First-principles data

bare Ru(0001) surface, surface Ru atom (bonded to 9 Ru, and to Cl and Mo of the adsorbate; 0.1 Å above the adsorbate-free surface's top heavy atom) beside reacted MoOCl4 (split into ClMoO (on Ru) and 3 × Cl (on Ru)), coverage 0.99 per nm² by r2SCAN on r2SCAN+rVV10 geometries (remark: other products may be lower) -> ground-state q_Bader(Ru) -0.02 e, Ru Bader charge (core-hole state, incl. hole charge) -0.30 e
pristine RuAl (110) facet, surface Ru atom (bonded to 6 Al and 4 Ru, and to Hf and I of the adsorbate; 0.1 Å above the adsorbate-free surface's top heavy atom; one of 2 alike) beside intact adsorbed HfI4, coverage 1.00 per nm² by r2SCAN on r2SCAN+rVV10 geometries (remark: partly dissociated, with a bond stretched by over 18%) -> ground-state q_Bader(Ru) -1.75 e, Ru Bader charge (core-hole state, incl. hole charge) -1.59 e